Simulation summary

Within PBE0-D3(BJ)//ωB97X-D3(BJ), gaseous HfO (name: hafnium monoxide) (remark: not checked against measurements) is found to have a vertical ionization energy of 7.78 eV.

gaseous Si(GeH3)(OMe)3 (name: (germyl)trimethoxysilane) was studied in PBE0-D3(BJ)//ωB97X-D3(BJ) (remark: not checked against measurements), where its vertical ionization energy equals 9.37 eV and its adiabatic ionization energy equals 8.37 eV.

gaseous Cr(acac) (name: (acetylacetonato)chromium) was studied in ωB97M-V//ωB97X-D3(BJ) (remark: not checked against measurements), where its vertical ionization energy equals 6.10 eV, its adiabatic ionization energy equals 5.56 eV, its vertical electron affinity equals 0.18 eV, its adiabatic electron affinity equals 0.44 eV and its anion vertical detachment energy equals 0.64 eV.

gaseous Mo(MeCp) (name: (methylcyclopentadienyl)molybdenum) was studied in ωB97M-V//ωB97X-D3(BJ), where its vertical ionization energy equals 5.96 eV and its adiabatic ionization energy equals 5.54 eV.

Within B2GP-PLYP-D3(BJ)//ωB97X-D3(BJ), gaseous BMe2Cl (name: chlorodimethylborane) is found to have a vertical ionization energy of 10.77 eV and an adiabatic ionization energy of 10.27 eV.

Within B2GP-PLYP-D3(BJ)//ωB97X-D3(BJ), gaseous GeF4(NMe3) (name: tetrafluoro(trimethylamine)germanium) (remark: not checked against measurements) is found to have a vertical ionization energy of 11.52 eV, an adiabatic ionization energy (the cation is in loosely held pieces) of 8.53 eV, an adiabatic electron affinity of 0.59 eV and an anion vertical detachment energy of 2.66 eV.

Within ωB97M-V//ωB97X-D3(BJ), gaseous SeH(vinyl) (name: hydrido(vinyl)selenium) (remark: not checked against measurements) is found to have a vertical ionization energy of 8.62 eV and an adiabatic ionization energy of 8.53 eV.

Within B2GP-PLYP-D3(BJ)//ωB97X-D3(BJ), gaseous Ga(SH) (name: (sulfanyl)gallium) (remark: not checked against measurements) is found to have a vertical ionization energy of 8.84 eV, an adiabatic ionization energy of 8.84 eV, a vertical electron affinity of 0.15 eV, an adiabatic electron affinity of 0.25 eV and an anion vertical detachment energy of 0.29 eV.

Within r2SCAN-D4//ωB97X-D3(BJ), gaseous Mo(iPrCp) (name: (isopropylcyclopentadienyl)molybdenum) is found to have a vertical ionization energy of 6.01 eV.

gaseous MoCp(allyl)(CO) (name: (allyl)(carbonyl)(cyclopentadienyl)molybdenum) was studied in r2SCAN-D4//ωB97X-D3(BJ) (remark: not checked against measurements; a ground state's spin is unsure), where its vertical ionization energy equals 6.85 eV, its adiabatic ionization energy equals 6.27 eV, its vertical electron affinity equals 1.03 eV and its adiabatic electron affinity equals 1.40 eV.

gaseous Ir(SiH3)(CO)4 (name: tetracarbonyl(silyl)iridium) was studied in ωB97M-V//ωB97X-D3(BJ) (remark: not checked against measurements), where its vertical ionization energy equals 9.02 eV, its adiabatic ionization energy equals 7.79 eV, its adiabatic electron affinity equals 0.86 eV and its anion vertical detachment energy equals 1.99 eV.

Within ωB97M-V//ωB97X-D3(BJ), gaseous SnCl3(NiPr2) (name: trichloro(diisopropylamido)tin) (remark: not checked against measurements) is found to have a vertical ionization energy of 8.51 eV, a vertical electron affinity of 0.42 eV, an adiabatic electron affinity of 1.90 eV and an anion vertical detachment energy of 3.27 eV.

gaseous AlI (name: aluminium monoiodide) was studied in CCSD(T)//ωB97X-D3(BJ), where its vertical ionization energy equals 8.75 eV and its adiabatic ionization energy equals 8.73 eV.

Within ωB97M-V//ωB97X-D3(BJ), gaseous Ge(SH)4 (name: tetrakis(sulfanyl)germane) (remark: not checked against measurements) is found to have a vertical ionization energy of 9.61 eV, an adiabatic ionization energy of 9.03 eV, an adiabatic electron affinity of 1.05 eV and an anion vertical detachment energy of 2.51 eV.

Within B2GP-PLYP-D3(BJ)//ωB97X-D3(BJ), gaseous W(CO)3(NH3) (name: amminetricarbonyltungsten) (remark: not checked against measurements) is found to have a vertical ionization energy of 7.49 eV, an adiabatic ionization energy of 7.38 eV, a vertical electron affinity of 0.85 eV, an adiabatic electron affinity of 1.05 eV and an anion vertical detachment energy of 1.17 eV.

Within r2SCAN-D4//ωB97X-D3(BJ), gaseous SnH2F (name: fluorodihydridotin) (remark: not checked against measurements) is found to have a vertical ionization energy of 9.10 eV, an adiabatic ionization energy of 8.17 eV, a vertical electron affinity of 1.65 eV, an adiabatic electron affinity of 2.28 eV and an anion vertical detachment energy of 2.66 eV.

Within ωB97M-V//ωB97X-D3(BJ), gaseous BH(NMe2)2 (name: bis(dimethylamino)borane) is found to have a vertical ionization energy of 7.85 eV.

gaseous SbCl5 (name: antimony pentachloride) was studied in CCSD(T)//ωB97X-D3(BJ) (remark: not checked against measurements), where its vertical ionization energy equals 11.55 eV, its adiabatic ionization energy equals 10.44 eV, its vertical electron affinity equals 2.21 eV, its adiabatic electron affinity equals 3.42 eV and its anion vertical detachment energy equals 4.17 eV.

Within B2GP-PLYP-D3(BJ)//ωB97X-D3(BJ), gaseous CHF2Br (name: bromodifluoromethane) is found to have a vertical ionization energy of 11.37 eV and an adiabatic ionization energy of 10.91 eV.

gaseous GeMe3(NEt2) (name: (diethylamino)trimethylgermane) was studied in B2GP-PLYP-D3(BJ)//ωB97X-D3(BJ) (remark: not checked against measurements), where its vertical ionization energy equals 7.50 eV and its adiabatic ionization energy equals 7.05 eV.

gaseous VO(OH)3 (name: trihydroxooxovanadium) was studied in r2SCAN-D4//ωB97X-D3(BJ) (remark: not checked against measurements), where its vertical ionization energy equals 10.96 eV, its adiabatic ionization energy equals 10.91 eV, its vertical electron affinity equals 0.11 eV, its adiabatic electron affinity equals 1.08 eV and its anion vertical detachment energy equals 2.05 eV.

gaseous Ta(O)H (name: hydridooxotantalum) was studied in ωB97M-V//ωB97X-D3(BJ) (remark: not checked against measurements; a ground state's spin is unsure), where its vertical ionization energy equals 7.85 eV, its adiabatic ionization energy equals 7.74 eV, its vertical electron affinity equals 1.32 eV and its adiabatic electron affinity equals 1.37 eV.

Within ωB97M-V//ωB97X-D3(BJ), gaseous RhI2 (name: rhodium diiodide) (remark: not checked against measurements; a ground state's spin is unsure) is found to have a vertical ionization energy of 9.04 eV, an adiabatic ionization energy (the cation is rearranged) of 8.59 eV and an adiabatic electron affinity of 3.72 eV.

gaseous CoI(CO) (name: carbonyliodocobalt) was studied in r2SCAN-D4//ωB97X-D3(BJ) (remark: not checked against measurements; the double hybrid and the other functionals disagree), where its vertical ionization energy equals 8.55 eV.